Crystal; Symmetry; System; Method; Result
Ti2CF2; P-3m1; -; r²SCAN; "density ρ 4.21 g/cm³; atomization energy per atom 6.16 eV atom⁻¹; total DOS at the Fermi energy 0.394 per eV per atom"
GaGeO3; P-31m; neutral gallium vacancy (V_{Ga}), Ga-rich limit; r²SCAN; formation energy E_f 9.68 eV
Au2Al; Pnma; -; r²SCAN; incompressibility 137 GPa
EuCu2O4; I41/a; -; r²SCAN; average volume per atom 11.3 A^3/atom
Cu16Zn7FeSn8S32; I-4; -; r²SCAN; "shear modulus G 32 GPa; elastic modulus 84 GPa"
T2-MgAl2C2; P-3m1; -; r²SCAN; "density ρ 2.98 g/cm³; ΔE vs. competing phases -35 meV atom⁻¹; atomization energy per atom 5.01 eV atom⁻¹"
RbGaSe3; P21/c; -; r2SCAN+rVV10; E_f -0.89 eV atom⁻¹
Na2Ni3O5; C2/m; -; r2SCAN+U+rVV10; E_f -1.30 eV atom⁻¹